First-principles data

Nb2CoAl3 (P63/mmc, No. 194); WC (remark: doubtful: it includes the strain energy of another functional's geometry); enthalpy of formation -0.5 eV atom⁻¹
MoVS4 (Cm), sheet, 1 layer; HSE06+D3(BJ); density of states within about 0.2 eV of the Fermi energy 0.298 states/eV per atom
CoAlF6 (R-3), (10-10) surface, 4.3 Å film; GGA-PBEsol (remark: doubtful: the cells may differ in a second way, such as a distortion that only some of them made, so their differences needn't come from the stated change); theoretical bandgap energy 0.2 eV
Sr2Hf3O8 (C2/m, No. 12); HSE; cell parameter a 11.86 Å; b-axis lattice constant 6.519 Å; c-axis lattice parameter 5.457 Å
NaBa4B3N6 (Im-3m, No. 229), N-site C, 1 in 12; MACE-MPA-0 (machine-learned potential); ΔE_sub 3.0 eV
InBi (P63mc), (11-20) surface, 7.1 Å film; GGA-PBEsol; ionization energy 4.5 eV
SrAu2Sn2(100) surface (P4/nmm, No. 129), 7.0 Å film; PET-OMat-S (machine-learned potential); surface energy per unit area 0.6 J m-2
Cr4Ga (I4/m, No. 87), Cr-site vanadium, 5% V; GGA-PBEsol (remark: doubtful: the average over energy may be far from the value at the Fermi level itself, and can even change the other way); density of states within about 0.4 eV of the Fermi energy 0.718 states/eV per atom
Y4Ir7Ge6 (Im-3m, No. 229), Ge-site Sn, 16.7% Sn; HISS; density of states within about 0.4 eV of the Fermi energy 0.262 states/eV per atom
BiSb11Te12 (C2/m, No. 12), far pair; MS-B86bl; theoretical ε(lowest unoccupied) − ε(highest occupied) 0.000 eV
MgSn3O4 (I4mm, No. 107); PET-OMat-S+D3(BJ) (machine-learned potential); atomic volume 17 Å³/atom
Ga3AlSe4 (P3m1, No. 156); DFT-LDA (remark: doubtful: it includes the strain energy of another functional's geometry); enthalpy of formation -0.6 eV atom⁻¹